Calculated properties

## amorphous phase of InGaZnO4 (270 K/ps quench), O atom (bonded to 1 In and 2 Ga; 3.95 Å from the defect) at an O vacancy (charge 0; the missing O was bonded to 1 In and 2 Zn; nearest metals Zn at 1.7 Å, Zn at 1.7 Å, In at 2.5 Å, Ga at 3.6 Å and Zn at 3.6 Å)
r2SCAN meta-GGA results
remark: not checked against measurements; a learned potential made the glass; with the core hole its sign may differ
O 1s binding energy shift in the initial-state approximation, relative to the O mean in the pristine film: -0.33 eV
initial-state O 1s core-level binding energy shift relative to the same atom in the defect-free structure: -0.12 eV

## gaseous aluminium trichloride (AlCl3), Cl atom (bonded to Al; one of 3 alike), isolated molecule
r²SCAN ΔSCF on r²SCAN+rVV10 geometries results
remark: its lab check passed, but lacked some of these elements
Cl 2p3/2 binding energy (referenced to the vacuum level, calibrated to one measured line): 206.43 eV
Cl 2p3/2 binding energy shift relative to Cl bonded to H in gas-phase HCl: -0.96 eV
initial-state contribution to the chlorine 2p3/2 chemical shift from chlorine bonded to hydrogen in HCl vapour: 0.00 eV
final-state effect on the Cl 2p3/2 core-electron binding energy shift from Cl bonded to H in gaseous HCl: -0.96 eV

## Ru-site Zn at the [1-10] symmetric tilt Σ3 (112) grain boundary in CsCl-type RuAl, one impurity atom per 0.87 nm²
RPBE results
remark: not checked against measurements
solute binding energy at the most stable site relative to a substitutional site in bulk RuAl, negative if bound: -0.34 eV

## a-SiO2 with 4.1 F/nm², reaction Ru(tmm)(CO)3 → Ru(tmm)(CO)2* + CO (Ru(tmm)(CO)3 = tricarbonyl(trimethylenemethane)ruthenium), surface cell area 1.45 nm²
rev-vdW-DF2//r²SCAN+rVV10 results
remark: r2SCAN+rVV10 missed its lab check on barriers; a lower path may exist; one patch of a glass that a learned potential made; the slab has a lower form
activation barrier from the adsorbed state: 2.07 eV
transition-state energy relative to the separated reactants: 1.49 eV

## Ce-doped tetragonal Hf0.5Zr0.5O2 (P42/nmc) with 12.5% of the cation sites substituted, fully relaxed, single Hf14Zr14Ce4O64 SQS
HSE06 hybrid DFT results
remark: not checked against measurements
one third of the trace of the optical dielectric tensor: 4.74

## Si0.5Ge0.5(100)-2×1 with one Cl saturating the dangling bond of each dimer atom, etch step (*Ge)(*Si)(*SiCl)GeCl + HCl(g) → (*Ge)(*SiCl)GeCl2 + *SiH (HCl breaking the Ge-Si back bond), at the Ge that starts bonded to Cl at 2.16, Si at 2.41, Si at 2.47 and Ge at 2.44 Å, whose 2.41 Å bond breaks, 1.22 nm² cell
r²SCAN+rVV10 results
remark: this method missed its lab check on barriers; a higher saddle may lie on the way; a lower path may exist; one random arrangement of the alloy; other bonds change too; the product probably lies well above its usual form
Ea,rev: 0.84 eV

## 4H-SiC [P63mc], B on C's site next to B on C's site, 4H polytype, charge +1, spin 1/2, on the quasi-cubic site of C and the quasi-cubic site of C, about C1 symmetry, nucleus: B with 4 Si at 1.94 to 2.12 Å, part of the defect and with the most spin
r²SCAN on HSE06 geometries results
remark: probably depends on the cell's size; in a test radical the isotropic part was over 25% off the all-electron value
isotropic ¹¹B hyperfine coupling constant: 16.2 MHz
dipolar hyperfine coupling T of ¹¹B (A∥ = a_iso + 2T): 8.81 MHz

## WOF2(a) → WF2(a) + O(a) on the W(110) facet
harmonic transition-state theory on r²SCAN+rVV10//rev-vdW-DF2 results
remark: the same calculation in rev-vdW-DF2 missed its lab check on barriers; the barrier may be too low, as DFT didn't follow the whole path
log10(kf/s⁻¹) at 200 °C: 9.8
log10(kf/s⁻¹) at 300 °C: 10.3
log10(kf/s⁻¹) at 400 °C: 10.6
log₁₀(k_−1/s⁻¹), reverse step, per site with θ = 1 for each reacting adsorbate, T = 300 °C: 3.8
log₁₀ of the surface reaction probability per collision from the gas phase at 300 °C: 0.0